Computed values

Co1 Cu3 F8 in P1, triclinic by r2SCAN+U and HSE06 -> static dielectric constant ε0 6.4
Cu2CdIn2Se5 in Cm by r2SCAN+rVV10 -> phonon band centre 134 cm⁻¹, Debye temperature θD from the average phonon frequency 258 K, widest gap in the phonon density of states 15 cm⁻¹, vibrational zero-point energy 25.0 meV/atom, cv at 298 K 0.277 J/(g K)
α-NaMnO2 in C2/m, monoclinic by r2SCAN+U -> hull distance 0.0 meV/atom, density ρ 4.23 g/cc [measured: NaMnO2 (β, Pmmn): density = 4.2 g/cm³]
B2 Cu2 S1 Se3 in C2, monoclinic by r²SCAN -> refractive index n for polarisation along θ = 78° from z, φ = 180° from x 2.882, index of refraction for b-polarized light 2.959, refractive index n for polarisation along θ = 12° from z, φ = 0° from x 2.959
Ga1 Mn1 Se3 in Cmc21, orthorhombic by r2SCAN+rVV10 -> vibrational free energy F_vib at T = 50 K 28 meV/atom, vibrational free energy F_vib at T = 100 K 23 meV/atom, vibrational free energy F_vib at T = 200 K 1 meV/atom, vibrational free energy F_vib at T = 298 K -32 meV/atom, vibrational free energy F_vib at T = 600 K -175 meV/atom, vibrational free energy F_vib at T = 1000 K -425 meV/atom
Cu1 F2 O3 W1 in P21/m, monoclinic by r²SCAN (remark: without LO-TO splitting) -> highest phonon wavenumber at q = 0 (without LO–TO splitting) 1009 cm⁻¹
perovskite DyCrO3 by r2SCAN+U -> u_rms(O) along a at 298 K 0.069 angstrom, rms displacement of O along the b axis at 298 K 0.072 angstrom, r.m.s. amplitude of thermal vibration of O along the c-axis at T = 298 K 0.070 angstrom
S3 Ti1 in P21/m, monoclinic, temp. 300 K by r2SCAN+rVV10 -> median group velocity of heat-carrying phonons along the direction of highest thermal conductivity 3.1 km/s, median phonon scattering time for heat-carrying modes in the direction of best heat conduction 8.0 ps
AgCuPO4 in P21/c by r²SCAN -> one-dimensional rms displacement of Ag atoms at 0 K 0.047 angstrom, one-dimensional rms displacement of Cu atoms at 0 K 0.046 angstrom, one-dimensional rms displacement of P atoms at 0 K 0.041 angstrom, one-dimensional rms displacement of O atoms at 0 K 0.061 angstrom
Be1 Cr1 S7 Sm3 in P63, hexagonal by r²SCAN -> r.m.s. amplitude of thermal vibration of Sm along the c-axis at T = 298 K 0.091 angstrom, u_rms,⊥c(Sm, 298 K) 0.087 angstrom, r.m.s. amplitude of thermal vibration of Be along the c-axis at T = 298 K 0.089 angstrom, u_rms,⊥c(Be, 298 K) 0.101 angstrom, r.m.s. amplitude of thermal vibration of Cr along the c-axis at T = 298 K 0.075 angstrom, u_rms,⊥c(Cr, 298 K) 0.076 angstrom
As4 Ca3 Cu2 Zn2 in P-3m1, trigonal by HSE06+SOC -> intrinsic S at 300 K 221 μV K⁻¹, intrinsic S at 600 K 127 μV K⁻¹, intrinsic S at 900 K 91 μV K⁻¹
LaCuSnSe3 in P21/m, holes by r2SCAN+SOC (remark: The undoped crystal's own electrons and holes change the coefficient by 10 μV/K or more up to 10¹⁸ per cm³ at 900 K, and the second set's often at heavier doping and lower temperature too. Those values hang on the gap, and on giving electrons and holes the same relaxation time. r2SCAN usually makes a gap too narrow) -> thermopower at 600 K for a doping level of 1e+18 cm⁻³ 648 μV K⁻¹, thermopower at 600 K for a doping level of 1e+19 cm⁻³ 451 μV K⁻¹, thermopower at 600 K for a doping level of 1e+20 cm⁻³ 261 μV K⁻¹, thermopower at 600 K for a doping level of 1e+21 cm⁻³ 109 μV K⁻¹
Cu1 Mn2 O12 P3 in P-1, triclinic by r2SCAN+U and PBEsol+U -> static dielectric constant ε0 10.7
Cu1 Lu1 O2 in R-3m, rhombohedral, temp. 600 K by r²SCAN -> lattice contribution to the thermal conductivity along a within one grain of size 100 nm 5.0 W m-1 K-1, b-axis lattice thermal conductivity of a single 100 nm grain 5.0 W m-1 K-1, c-axis κph within one 100 nm crystallite 5.3 W m-1 K-1
Ca1 Sr3 Te4 in Cmmm, orthorhombic by r2SCAN+rVV10 and r2SCAN -> Fröhlich coupling constant α for holes 1.55, binding energy of the hole polaron 35 meV, polaron-renormalized hole effective mass 0.79 m_0, effective LO phonon energy ħω_LO 22 meV
Cr1 S1 Se1 in P63mc, hexagonal, temp. 600 K by r2SCAN+rVV10 -> κL along a 21 W m-1 K-1, lattice thermal conductivity along [010] 21 W m-1 K-1, c-axis phonon thermal conductivity kph 1.1 W m-1 K-1
Li3 Nb1 O4 in Pmn21, orthorhombic, temp. 300 K by r²SCAN -> lattice contribution to the thermal conductivity along a within one grain of size 100 nm 7.7 W m-1 K-1, b-axis lattice thermal conductivity of a single 100 nm grain 5.9 W m-1 K-1, c-axis κph within one 100 nm crystallite 10 W m-1 K-1
Ag1 As3 O8 in C2/m, monoclinic by r²SCAN -> highest LO frequency of the IR-active modes 970 cm⁻¹
Cs1 O3 V1 in Pbcm, orthorhombic, holes in the valence band by r2SCAN+SOC (remark: The holes are so heavy that they may hop rather than move in bands, which the calculation assumes) -> peak τ-scaled power factor σS²/τ at 300 K 14 ×10¹⁰ W/(m K² s), peak τ-scaled power factor σS²/τ at 600 K 15 ×10¹⁰ W/(m K² s), peak τ-scaled power factor σS²/τ at 900 K 15 ×10¹⁰ W/(m K² s)
Ag1 Al1 O2 in Pna21, orthorhombic by r²SCAN -> calculated band gap of the nonpolar reference structure 0.99 eV
fergusonite SmNbO4, temp. 600 K by r²SCAN -> lattice contribution to the thermal conductivity along a within one grain of size 100 nm 2.2 W m-1 K-1, b-axis lattice thermal conductivity of a single 100 nm grain 1.8 W m-1 K-1, c-axis κph within one 100 nm crystallite 2.3 W m-1 K-1
N4 Ta2 Zn1 in Fd-3m, cubic, electrons in the conduction band by HSE06+SOC -> thermopower at 600 K for a doping level of 1e+18 cm⁻³ -472 μV K⁻¹, thermopower at 600 K for a doping level of 1e+19 cm⁻³ -278 μV K⁻¹, thermopower at 600 K for a doping level of 1e+20 cm⁻³ -113 μV K⁻¹
Ca1 Ga2 O7 Sb2 in R32, rhombohedral by r²SCAN -> αe 4.79, binding energy of the electron polaron 191 meV, effective LO phonon energy ħω_LO 36 meV
Ga1 Ge1 P1 Sr2 in P21/m, monoclinic by HSE06+SOC -> intrinsic Seebeck coefficient along the direction of highest electrical conductivity at 300 K 397 μV K⁻¹, intrinsic Seebeck coefficient along the direction of highest electrical conductivity at 600 K 214 μV K⁻¹, intrinsic Seebeck coefficient along the direction of highest electrical conductivity at 900 K 149 μV K⁻¹, Seebeck coeff. (intrinsic, 2nd most conductive direction, 300 K) -376 μV K⁻¹, Seebeck coeff. (intrinsic, 2nd most conductive direction, 600 K) -219 μV K⁻¹, Seebeck coeff. (intrinsic, 2nd most conductive direction, 900 K) -150 μV K⁻¹
SrAs3 in C2/m, holes by r2SCAN+SOC (remark: The undoped crystal's own electrons and holes change the coefficient by 10 μV/K or more up to 10²⁰ per cm³ at 300 K, up to 10²⁰ at 600 K and up to 10²⁰ at 900 K, and the second set's often at heavier doping and lower temperature too. Those values, of which some even have their sign reversed, hang on the overlap, and on giving electrons and holes the same relaxation time. r2SCAN can close a real gap) -> peak τ-scaled power factor σS²/τ at 300 K 2.4 ×10¹⁰ W/(m K² s), peak τ-scaled power factor σS²/τ at 600 K 6.7 ×10¹⁰ W/(m K² s), peak τ-scaled power factor σS²/τ at 900 K 9.7 ×10¹⁰ W/(m K² s)
orthorhombic BaCu2Se2 by r²SCAN -> one-dimensional rms displacement of Ba atoms at 298 K 0.099 angstrom, one-dimensional rms displacement of Cu atoms at 298 K 0.133 angstrom, one-dimensional rms displacement of Se atoms at 298 K 0.094 angstrom
N2 O1 Sr1 W1 in P1, triclinic by r2SCAN+SOC (remark: The undoped crystal's own electrons and holes change the coefficient by 10 μV/K or more up to 10¹⁹ per cm³ at 900 K, and the second set's often at heavier doping and lower temperature too. Those values hang on the gap, and on giving electrons and holes the same relaxation time. r2SCAN usually makes a gap too narrow. HSE06 gives these bands a gap of 1.41 eV) -> intrinsic carrier conc. (T = 600 K) 5.1e+16 cm^-3, intrinsic carrier conc. (T = 900 K) 1.5e+18 cm^-3
Na1 P1 Rb2 in P63/mmc, hexagonal by r2SCAN+rVV10 -> volume 33.1 Å³ per atom
Li1 Nb1 O6 U1 in P21/c, monoclinic by r²SCAN -> maximum phonon frequency 935 cm⁻¹, highest long-wavelength LO phonon frequency ωLO 931 cm⁻¹, phonon band centre 355 cm⁻¹, Debye temperature θD from the average phonon frequency 681 K, widest gap in the phonon density of states 0 cm⁻¹, vibrational zero-point energy 66.1 meV/atom
rock-salt LaSb by r2SCAN+rVV10 -> mean linear CTE at 300 K 9.4 ppm/K, mean CLTE, 300 K to 1000 K 9.5 ppm/K, fully quasi-harmonic thermal expansion coefficient at 300 K 9.8 ppm/K, electronic part of the thermal expansion -0.1 ppm/K, mean Gruneisen coefficient γ(300 K) 1.37, thermal pressure slope αV·KT at 300 K 1.6 MPa/K
Ba2 Mn1 O3 in C2/c, monoclinic, temp. 300 K by r2SCAN+U -> frequency ω at which the normalized cumulative κL of 100 nm grains reaches 50% 49 cm⁻¹, frequency ω at which the normalized cumulative κL of 100 nm grains reaches 90% 189 cm⁻¹
Co1 H1 O5 P1 Zn1 in P-1, triclinic by r2SCAN+U -> vibrational free energy F_vib at T = 50 K 108 meV/atom, vibrational free energy F_vib at T = 100 K 106 meV/atom, vibrational free energy F_vib at T = 200 K 98 meV/atom, vibrational free energy F_vib at T = 298 K 84 meV/atom, vibrational free energy F_vib at T = 600 K 9 meV/atom, vibrational free energy F_vib at T = 1000 K -140 meV/atom